First-principles data

crystal & system & functional & remark & result \\
\hline
amorphous ternary oxide containing gallium and zinc in a mole ratio of 2 to 1 & O atom (bonded to 2 Ga and 1 Zn; 3.60 Å from the defect) at interstitial H (charge -1; as a hydroxyl; nearest metals Ga at 2.5 Å, Ga at 2.5 Å, Zn at 2.9 Å, Ga at 3.0 Å and Ga at 3.2 Å) & r2SCAN & such values missed their lab check; a learned potential made the glass; metals trap two of the electrons, and in HSE06 such forms are almost never as stable as charge +1; includes a lasting rearrangement of the glass & quadrupole coupling C_Q of ¹⁷O 4.70 MHz; field-gradient asymmetry η 0.18 \\
a-InGaZnO (In:Ga:Zn = 1:3:2) & O atom (bonded to 2 In and 2 Ga at 1.84 to 2.61 Å), defect-free, quenched sample 1 & r2SCAN & such values missed their lab check; a learned potential made the glass & quadrupole coupling C_Q of ¹⁷O 5.48 MHz; field-gradient asymmetry η 0.34 \\
amorphous InGaZnO4 & O atom (bonded to 4 Zn; 2.90 Å from the defect) at interstitial H (charge -1; as H on metal; nearest metals Zn at 1.7 Å, In at 1.9 Å, Zn at 2.4 Å, In at 3.1 Å and Ga at 3.5 Å) & LAK on r²SCAN geometries & such values missed their lab check; a learned potential made the glass; usually not the lowest form at this charge & quadrupole coupling C_Q of ¹⁷O 2.65 MHz \\
a-InGaZnO (In:Ga:Zn = 2:1:1) & O atom (bonded to 2 Ga and 2 Zn; 3.10 Å from the defect) at an O vacancy holding two H (charge +2; as one H on metal and a hydroxyl; the missing O was bonded to 2 Ga and 1 Zn; nearest metals Ga at 1.8 Å, Ga at 1.9 Å, Zn at 2.1 Å, Ga at 2.5 Å and Ga at 3.7 Å) & LAK on r²SCAN geometries & such values missed their lab check; a learned potential made the glass & quadrupole coupling C_Q of ¹⁷O -3.13 MHz \\